compound  system  theory  remark  result
the reaction MoONCl3* → MoONCl2* + Cl* on Mo/N-terminated β-Mo2N(001)  -  r2SCAN+rVV10//rev-vdW-DF2  the same calculation in rev-vdW-DF2 missed its lab check  E$_a$ from the adsorbed reactant 0.24 eV
CF$_3$C(O)CCO* fragmentation step giving CC(CF$_3$)O* + CO* on an Ir(211) slab  -  RPBE//rev-vdW-DF2  -  E$_a$ from the adsorbed reactant 0.67 eV
RhCl(CO)$_2$* dissociation to Rh(CO)$_2$* + Cl* on NH/Rh(111) with 6.0 NH species/nm²  in-plane cell area 1.01 nm²  rev-vdW-DF2  this method missed its lab check on clean surfaces' barriers; the layer rearranges into a higher form than its reference, and a lower one may exist; the barrier may be too high, as the path starts above the reactants' lowest state; the saddle has no imaginary mode on a rigid slab  E$_a$ from the adsorbed reactant 0.68 eV
reaction Ru(acac)* → Ru(CH3C(O)CHC(CH2)O)* + H* on Ru(0001)  acac: acetylacetonate  r2SCAN+rVV10//rev-vdW-DF2  the same calculation in rev-vdW-DF2 missed its lab check  E$_a$ from the adsorbed reactant 0.08 eV
decomposition TiI$_2$* → TiI* + I* over Al-terminated γ-TiAl(110)  -  optB88-vdW//rev-vdW-DF2  the same calculation in rev-vdW-DF2 missed its lab check  E$_a$ from the adsorbed reactant 0.74 eV
the reaction SiF3CH3* → CH3* + SiF3* on Mo(110)  -  rev-vdW-DF2  this method missed its lab check; the saddle is mainly another motion than the bond's breaking  E$_a$ from the adsorbed reactant 0.43 eV; transition-state level on the energy profile, with the gas-phase reactant as zero 0.11 eV
reaction Al(CH3CH(CH2)CH3)(Me-amd)* → Al(CH3CH(CH2)CH3)* + Me-amd* on Al-terminated θ-CuAl2(001)  Me-amd: N,N'-dimethylacetamidinate  optB88-vdW//rev-vdW-DF2  the same calculation in rev-vdW-DF2 missed its lab check; the saddle has no imaginary mode on a rigid slab; DFT didn't follow the whole path  E$_a$ from the adsorbed reactant 0.80 eV
reaction Ta(N(CH3)2)4(NH2)* → Ta(N(CH3)2)4(NH)* + H* on N-terminated ε-TaN(10-11)  -  r2SCAN+rVV10//rev-vdW-DF2  the same calculation in rev-vdW-DF2 missed its lab check  E$_a$ from the adsorbed reactant 0.71 eV
elementary step AlF* → Al* + F* on Al/Ir-terminated IrAl(110)  -  r2SCAN+rVV10//rev-vdW-DF2  the same calculation in rev-vdW-DF2 missed its lab check  E$_a$ from the adsorbed reactant 1.90 eV; transition-state level on the energy profile, with the gas-phase reactant as zero -1.89 eV
the reaction cyclo[CH(SiI2)CHCHCHCH]* → (Cp)* + SiI2* on Si-terminated MnP-type RhSi(011) (axes b < a < c)  -  rev-vdW-DF2  this method missed its lab check  E$_a$ from the adsorbed reactant 1.00 eV
the reaction SiClN(C(CH3)(NCH3))(CH3)* → Me-amd* + SiCl* on Ru/Si-terminated CsCl-type RuSi(110)  Me-amd: N,N'-dimethylacetamidinate  RPBE//rev-vdW-DF2  -  E$_a$ from the adsorbed reactant 0.63 eV
elementary step CH$_3$I* → CH$_3$* + I* at the Co/Si-terminated (100) surface of CoSi  -  r2SCAN+rVV10//rev-vdW-DF2  the same calculation in rev-vdW-DF2 missed its lab check; the slab's lower magnetic state isn't used  E$_a$ from the adsorbed reactant 0.58 eV; transition-state level on the energy profile, with the gas-phase reactant as zero -0.57 eV
dissociation of adsorbed C$_2$H$_4$ into adsorbed CH$_2$CH and H on Si/Ti-terminated C54 TiSi$_2$(131) (a < b < c setting)  -  optB88-vdW//rev-vdW-DF2  the same calculation in rev-vdW-DF2 missed its lab check; the barrier may be too low, as DFT didn't follow the whole path  E$_a$ from the adsorbed reactant 0.87 eV; transition-state level on the energy profile, with the gas-phase reactant as zero -0.44 eV
the reaction W(CH3)2* → W(CH2)(CH3)* + H* on W(110)  -  rev-vdW-DF2  this method missed its lab check  E$_a$ from the adsorbed reactant 0.40 eV
reaction Ti(CH3NCH2)(N(CH3)2)2(Cp)* → Ti(N(CH3)2)2(Cp)* + CH3NCH2* on Al-terminated Al3Ti(110)  -  r2SCAN+rVV10//rev-vdW-DF2  the same calculation in rev-vdW-DF2 missed its lab check; may include the slab's own magnetism  E$_a$ from the adsorbed reactant 0.43 eV
surface reaction SiClI(a) → SiCl(a) + I(a) on the Si termination of hexagonal MoSi$_2$(10$\bar{1}$1)  -  rev-vdW-DF2  this method missed its lab check; the surface itself rearranges; the saddle has no imaginary mode on a rigid slab; the barrier may be too low, as DFT didn't follow the whole path  E$_a$ from the adsorbed reactant 0.34 eV
*SiH$_2$ → *SiH + *H on CoSi$_2$(111) (Si-terminated)  -  RPBE//rev-vdW-DF2  -  E$_a$ from the adsorbed reactant 0.91 eV
the reaction cyclo[CH2CH2CH2CH2CH2CH]* → cyclo[CH2CH2CH2CH2CHCH]* + H* on Co(0001)  -  rev-vdW-DF2  this method missed its lab check  E$_a$ from the adsorbed reactant 0.28 eV
elementary step CH$_3$CH(CH$_2$)CH$_3$* → CH$_3$C(CH$_2$)CH$_3$* + H* at the Al/Rh-terminated (110) surface of RhAl  -  r2SCAN+rVV10//rev-vdW-DF2  the same calculation in rev-vdW-DF2 missed its lab check  E$_a$ from the adsorbed reactant 0.41 eV
reaction Al(iPr-amd)* → Al* + iPr-amd* on Al/Co-terminated CoAl(110)  iPr-amd: N,N'-diisopropylacetamidinate  optB88-vdW//rev-vdW-DF2  the same calculation in rev-vdW-DF2 missed its lab check; the program warned about an electronic state; DFT didn't follow the whole path  E$_a$ from the adsorbed reactant 2.07 eV
the reaction Ti(NH2)CpCl3* → Ti(NH2)CpCl2* + Cl* on N/Ti-terminated TiN(100)  -  rev-vdW-DF2  this method missed its lab check  E$_a$ from the adsorbed reactant 0.77 eV
reaction Si(CH3)(N(C(CH3)(NCH3))(CH3))* → Me-amd* + SiCH3* on Cu(111)  Me-amd: N,N'-dimethylacetamidinate  optB88-vdW//rev-vdW-DF2  the same calculation in rev-vdW-DF2 missed its lab check  E$_a$ from the adsorbed reactant 0.48 eV
elementary step *CHC → *C2 + *H on the Ni/Si-terminated (010) facet of NiSi in the cell setting with b < a < c  -  optB88-vdW//rev-vdW-DF2  the same calculation in rev-vdW-DF2 missed its lab check; the surface itself rearranges  E$_a$ from the adsorbed reactant 1.05 eV
*SiBr$_2$I → *SiBr$_2$ + *I on Mo$_3$Si(110) (Si-terminated)  -  rev-vdW-DF2  this method missed its lab check  E$_a$ from the adsorbed reactant 0.12 eV